DFT results

bare TiN(100), reaction SiMe3(OMe) → SiMe3* + OMe* (SiMe3(OMe) = methoxytrimethylsilane), 1.16 nm² cell, gas at 10 Pa | transition-state theory on optB88-vdW//r²SCAN+rVV10 (remark: r2SCAN+rVV10 missed its lab check on sticking probabilities; a higher saddle may lie on the way; no saddle was found; the path is probably at a poor site; the product can fall back, so it assumes a further step that takes 1 s) | log10 of the net rate per site in s⁻¹, ignoring competing reactions (150 °C): -7.4 | log10 of the net rate per site in s⁻¹, ignoring competing reactions (250 °C): -8.8 | log10 of the net rate per site in s⁻¹, ignoring competing reactions (350 °C): -9.7 | log10 of the net rate per site in s⁻¹, ignoring competing reactions (450 °C): -10.4
interstitial-type Si defect near the boundary of a SiO2 layer on Si3N4, 6.6 Å into the amorphous Si3N4 from interface 2, bonded to 4 N at charge +4, bonded to 1 H + 2 N + 1 Si at charge -2 | HSE06 hybrid DFT (remark: one site in one model; the defect moves or rebonds away from this site) | net spin moment (charge state +4): 0.00 μB | length of the Si atom's shortest bond, to N (charge state +4): 1.698 Å | intrinsic atomic orbital (IAO) charge of the Si atom (charge state +4): 1.51 e
amorphous GaZnO_x (Ga/Zn = 1/2), Ga atom (bonded to 4 O; 3.68 Å from the defect) at an O vacancy holding two H (charge +2; as one H on metal and a hydroxyl; the missing O was bonded to 2 Ga and 1 Zn; nearest metals Ga at 1.8 Å, Ga at 1.9 Å, Zn at 2.3 Å, Zn at 2.7 Å and Zn at 3.6 Å) | r2SCAN meta-GGA (remark: such values missed their lab check; a learned potential made the glass) | quadrupole coupling C_Q of ⁷¹Ga: 14.0 MHz | field-gradient asymmetry η: 0.82
the reaction Ta(NH2)Br5* → Ta(NH)Br5* + H* on N-terminated ε-TaN(10-11) | RPBE//rev-vdW-DF2 (remark: a lower path, on which other bonds change too, may exist; the barrier may be far too high, as the path may not begin at the reactant's lowest pose) | activation barrier from the adsorbed reactant: 0.93 eV
a-Si:H (10% H, H12Si108 cell), reaction Si-Si + NH3 → Si-NH2 + H-Si of one molecule with one Si-Si bond, at one 2.48 Å bond picked for a low transition state, with the attacked Si bonded to 1 H and 3 Si, and the leaving Si to 4 Si at angles of 101°, 118° and 126° to the bond | r²SCAN+rVV10 (remark: barely checked against measurements; a learned potential made the glass; some cells of the glass have a lower form; probably about 0.2 eV too low, to judge by coupled cluster on molecules; the highest of 2 saddles) | transition-state energy (relative to the free gas and the empty glass): 0.31 eV
AlH3(N(CH3)3)(a) → AlH2(N(CH3)3)(a) + H(a) on IrAl (110) with Al/Ir termination | r²SCAN+rVV10//rev-vdW-DF2 (remark: this method puts whole depositions too far uphill; a bond is so stretched that an adsorbate may be little more than its pieces) | reaction energy (each species adsorbed separately): -0.12 eV
ion-pair production in the gas phase (e + BH2(NH3) → NH3⁺ + BH2⁻ + e) | B2GP-PLYP-D3(BJ)//ωB97X-D3(BJ) (remark: not checked against measurements; a ground state's spin is unsure) | thermochemical threshold energy at 0 K: 11.14 eV
gas-phase dissociative electron attachment e⁻ + acnac → CH3C(O)CHC(CH3)N⁻ + CH3, parent molecule: the neutral radical of the 4-methylamino-3-penten-2-onato ligand | CCSD(T)//ωB97X-D3(BJ) (remark: not checked against measurements) | thermochemical threshold energy at 0 K: 0.76 eV
bare amorphous InGaZnO4, surface O atom (bonded to Ga and In, and to Al of the adsorbate; 0.1 Å below the adsorbate-free surface's top heavy atom) beside intact adsorbed AlMe3, coverage 0.86 per nm² | PBEsol ΔSCF on r²SCAN+rVV10 geometries (remark: its lab check passed, but had no case like this; one small patch, and a learned potential made the glass; at best metastable, as a reacted form is lower) | core-level O 1s binding energy (from the vacuum level of the adsorbate-free surface, calibrated to one measured line): 536.61 eV | core-level O 1s binding-energy shift (relative to the substrate's own line): 0.52 eV
breaking of the Si-N bond by F⁻(aq) in silicon nitride modeled as the cluster Si(NH2)F2-NHSiH3, 3 further explicit waters, etchant at 1 mol/L, associative path | ωB97M-V/SMD//B3LYP-D4 (remark: this method missed its lab check) | Gibbs energy of the third intermediate relative to the separated reactants (adduct, 25 °C): -15.0 kJ/mol | Gibbs energy of the fourth transition state relative to the separated reactants (Si-F forms, 25 °C): 16.3 kJ/mol | Gibbs energy of the fourth intermediate relative to the separated reactants (adduct, 25 °C): -17.9 kJ/mol | Gibbs energy of the fifth intermediate relative to the separated reactants (adduct, 25 °C): 6.6 kJ/mol | Gibbs energy of the sixth transition state relative to the separated reactants (H transfer, 25 °C): 13.8 kJ/mol | Gibbs energy of the sixth intermediate relative to the separated reactants (adduct, 25 °C): 10.6 kJ/mol
silicon, N_i, neutral, 1 unpaired electron, 1e20 defects/cm³ | HSE06 (partly with r²SCAN force constants) + T-matrix and Boltzmann transport (remark: the same calculation in r2SCAN missed its lab check; leaves out scattering by the defect's spin or reorientation; from a small supercell, whose images affect the defect strongly) | mean phonon-defect scattering rate from the force-constant change alone (1 THz): 0.047 ns⁻¹ | mean phonon-defect scattering rate from the force-constant change alone (1.5 THz): 0.26 ns⁻¹ | mean phonon-defect scattering rate from the force-constant change alone (2 THz): 1.0 ns⁻¹ | mean phonon-defect scattering rate from the force-constant change alone (3 THz): 35 ns⁻¹ | mean phonon-defect scattering rate from the force-constant change alone (4 THz): 95 ns⁻¹ | mean phonon-defect scattering rate from the force-constant change alone (6 THz): 96 ns⁻¹
bare Ru(0001), C atom (bonded to 3 F and C; C-F 1.35 Å, C-C 1.52 Å) of intact adsorbed hexafluoroacetylacetone (enol), coverage 0.99 per nm² | r²SCAN ΔSCF on r²SCAN+rVV10 geometries (remark: not checked against measurements) | core-level C 1s binding-energy shift (relative to C bonded to 3 F and C in gaseous Hhfac, 1.32, 1.34, 1.35 and 1.54 Å from its heavy neighbours, after adding the adsorbate-free surface's work function): -2.60 eV | initial-state part of the C 1s shift (relative to C bonded to 3 F and C in gaseous Hhfac, 1.32, 1.34, 1.35 and 1.54 Å from its heavy neighbours, after adding the adsorbate-free surface's work function): -0.33 eV | final-state (screening) part of the C 1s shift (relative to C bonded to 3 F and C in gaseous Hhfac, 1.32, 1.34, 1.35 and 1.54 Å from its heavy neighbours, after adding the adsorbate-free surface's work function): -2.27 eV
indium phosphide, N_P, charge 0, Td symmetry, local vibrational mode: the only one, 3-fold degenerate | r2SCAN meta-GGA | harmonic wavenumber: 435 cm-1 | harmonic wavenumber (64-site cell, one k-point): 440 cm-1 | harmonic wavenumber (¹⁵N in place of ¹⁴N at the defect's N): 421 cm-1
4H-silicon carbide, Va_Si-Va_C associate, 4H polytype, charge -2, on the Si site with 4 C at 1.88 to 1.89 Å and the C site with 4 Si at 1.88 to 1.90 Å | r2SCAN meta-GGA (remark: such values missed their lab check) | initial-state C 1s binding-energy shift from the perfect crystal (one atom 2.5 Å from the defect's centre, the lower in value of 2 sorts there): -2.35 eV | initial-state C 1s binding-energy shift from the perfect crystal (mean over 2 atoms 2.5 Å from the defect's centre, the higher in value of 2 sorts there): -2.25 eV | initial-state C 1s binding-energy shift from the perfect crystal (one atom 3.2 Å from the defect's centre): -0.40 eV
gas-phase silylation RhCp(CO)2 + SiH4 → Rh(SiH3)(CO)2 + CpH | ωB97X-D3(BJ) | reaction entropy at 298 K and 1 bar: 40.7 J/(mol K) | zero-point contribution to the reaction enthalpy: 4.3 kJ/mol
unsupported 8-cation-layer (101) slab cleaved from ferroelectric o-ZrO2 (Pca21), polar axis c, with 1 H2O taken up on each face per 37 Å² cell | r²SCAN+rVV10 (remark: not checked against measurements; it may have no barrier to the lower form; only metastable) | spacing between cation layers 7 and 8 (counted from the polarization's positive face): 1.668 Å
amorphous HfO2 with 6.7 OH per nm², benzotriazole adsorbed, 1.19 nm² cell | transition-state theory on ωB97M-V//r²SCAN+rVV10 (remark: not checked against measurements; one patch of a glass that a learned potential made) | Arrhenius activation energy of molecular desorption (250 °C): 1.51 eV | log10 of the rate constant of molecular desorption in s⁻¹ (150 °C): 0.5 | log10 of the rate constant of molecular desorption in s⁻¹ (250 °C): 3.9 | log10 of the rate constant of molecular desorption in s⁻¹ (350 °C): 6.2 | log10 of the rate constant of molecular desorption in s⁻¹ (450 °C): 7.9
amorphous InZnO_x (In/Zn = 1/3), O atom (bonded to 2 In and 2 Zn; 3.98 Å from the defect) at interstitial H (charge -1; as a hydroxyl; nearest metals Zn at 2.4 Å, Zn at 2.5 Å, Zn at 2.6 Å, Zn at 2.6 Å and Zn at 2.7 Å) | r2SCAN meta-GGA (remark: such values missed their lab check; a learned potential made the glass; it may ionize in a larger cell; metals trap two of the electrons, and in HSE06 such forms are almost never as stable as charge +1) | quadrupole coupling C_Q of ¹⁷O: 3.35 MHz | field-gradient asymmetry η: 0.23
C2H6 on (2×1) Si0.5Ge0.5(100) with the dimer dangling bonds saturated by chlorine, one Cl per dimer atom, coverage 0.82 per nm², intact | r²SCAN+rVV10 (remark: one random arrangement of the alloy) | net Bader charge on the adsorbate: 0.00 e | vacuum level shift on adsorption: -0.01 eV
V_O near the Al2O3/Si(001) interface, 0.2 Å into the amorphous Al2O3 from interface 1, the upper (001) face of Si against Al2O3 | HISS (remark: one site in one model; shallow levels aren't counted) | stable charge across the gap of Si: 0.00 e
copper substituting for a single silicon atom 3.1 Å beneath the nickel-terminated (100) surface of delta-Ni2Si, axes b < a < c | RPBE on rescaled rev-vdW-DF2 geometries (remark: the same calculation in rev-vdW-DF2 missed its lab check on pure metals) | segregation energy (from the like site 3.5 Å deep, negative if this site is favored): 0.16 eV
gas-phase reaction CH3CH2OH + cyclo[OSiH2OSiH2OSiH2] → CH3CH2OSiH2OSiH2OSiH2OH, second reactant: a molecular model of a siloxane ring of three Si; surface modeled: silica | PBE0-D3(BJ)//ωB97X-D3(BJ) (remark: not checked against measurements) | reaction enthalpy at 298 K: -32.7 kJ/mol
the reaction cyclo[CH(Si)CHCHCHCH]* → (Cp)* + Si* on Si-terminated tetragonal MoSi2(112) | harmonic transition-state theory on RPBE//rev-vdW-DF2 | log10 of the forward rate constant in s⁻¹ (200 °C): 11.4 | log10 of the forward rate constant in s⁻¹ (300 °C): 11.9 | log10 of the forward rate constant in s⁻¹ (400 °C): 12.3
Sc dopant on the Hf site at the 180° (100) domain wall in orthorhombic Pca2_1 HfO2, with the tetragonal pattern kept and the polar layers in register, charge -1, defect at (0, 0, 0) of the non-polar parent's cell, one defect per 51 Å² of wall, wall moving with oxygen staying in its cation tetrahedron | HSE06 on r²SCAN+rVV10 geometries (remark: not checked against measurements; depends on the cell's width) | barrier for the same area of wall without the defect: 0.337 eV
isolated neutral Mo–Os atom pair, lowest electronic state found, head-on collision, by centre-of-mass energy | scalar-relativistic r²SCAN (remark: not checked against measurements) | distance of closest approach (at 300 eV): 0.945 Å | distance of closest approach (at 1000 eV): 0.718 Å | distance of closest approach (at 3000 eV): 0.528 Å
Ge at the Σ3 (111)[1-10] symmetric tilt grain boundary in bcc Mo, one solute atom per 0.69 nm² | RPBE (remark: the same calculation in r2SCAN missed its lab check) | segregation energy from a substitutional site in bulk Mo (negative if bound) (most stable site): -0.77 eV
a-TiO2 (4.1 OH/nm²), reaction [C5H6N]* + Ru(tmm)(CO)3 → [C5H6N]Ru(tmm)(CO)2* + CO (Ru(tmm)(CO)3 = tricarbonyl(trimethylenemethane)ruthenium) at a full inhibitor layer of pyridine (bound by pyridine + H* → C5H6N*; 1.4 per nm²), less one molecule per cell,, 1.46 nm² cell, gas at 10 Pa | transition-state theory on ωB97M-V//r²SCAN+rVV10 (remark: not checked against measurements; an unconfirmed saddle; one patch of a glass that a learned potential made; with estimated vibrations) | log10 of the rate constant of the reaction from the adsorbed state in s⁻¹ (250 °C): -4.7
gas-phase ion-pair formation e⁻ + Co(EtCp)2 → Co(EtCp)⁺ + EtCp⁻ + e⁻ | B2GP-PLYP-D3(BJ)//ωB97X-D3(BJ) (remark: not checked against measurements) | thermochemical threshold energy at 0 K: 8.95 eV
Ruddlesden-Popper Sr3Ti2O7 with 1 Ti replaced by Zr per 2 formula units, stress-free, space group C2 | HSE06 on r²SCAN+rVV10 geometries (remark: not checked against measurements) | computed band gap: 3.54 eV
clean C54-TiSi2(001), inhibitor layer of butanal (bound by butanal → C4H7O* + H*), 1.57 nm² cell | r²SCAN+rVV10 (remark: this method missed its lab check on layers' densities and losses; the slab has a lower form) | reaction energy per added molecule (from 0 to 0.6 per nm²): -2.01 eV | reaction energy per added molecule (from 0.6 to 1.3 per nm²): -2.30 eV | reaction energy per added molecule (from 1.3 to 1.9 per nm²): -1.90 eV | reaction energy per added molecule (from 1.9 to 2.6 per nm²): -1.48 eV | reaction energy per added molecule (from 2.6 to 3.2 per nm²): -1.45 eV | reaction energy per added molecule (from 3.2 to 3.8 per nm²): -0.94 eV
the reactant complex of the gas-phase abstraction MoO2Br2 + SiCl3 → MoO2Br + SiBrCl3, doublet | PBE0-D3(BJ)//ωB97X-D3(BJ) (remark: not checked against measurements) | enthalpy at 298 K relative to the separated reactants: -22.4 kJ/mol
clean (110) facet of W, reaction [C3H7O]* + Mo(CO)6 → [C3H7O]Mo(CO)5* + CO at a full inhibitor layer of isopropanol (bound by iPrOH → C3H7O* + ½ H2; 4.0 per nm²), 1.48 nm² cell | optB88-vdW//r²SCAN+rVV10 (remark: not checked against measurements) | reaction energy (from the separated reactants to the separated products): 0.47 eV